Computed values

1. Si: silicon with 1 C, 1 F and 1 H added, and 3 Si removed, in charge state −1, structure 7b1064: PBEsol energy change from the start -1.84 eV
2. AlN: AlN with 2 Ge added, and 2 Al and 1 N removed, in charge state +1, structure 503d86: PBEsol energy change from the start 1.24 eV
3. HfO2: monoclinic HfO2 with 1 Al and 1 N added, and 1 Hf and 2 O removed, in charge state −2, structure 78f0c5: PBEsol energy change from the start -0.33 eV
4. Ge: the Ge(001) surface with 3 O and 1 P added, structure 7b8cf8: PBEsol energy change from the start -4.97 eV